DFT results

formula; symmetry; functional; remark; harmonic mean of the directional hole effective masses [m_0]
C18H19F2FeN6O3S2; Cc; optPBE-vdW; doubtful; 8.144